Calculated properties

Cd2SeS [P-4m2, no. 115] was studied in WC (remark: doubtful: it includes the strain energy of another functional's geometry), where its excess enthalpy over a mechanical mixture of F-43m CdS and F-43m CdSe equals 5.717 meV atom⁻¹.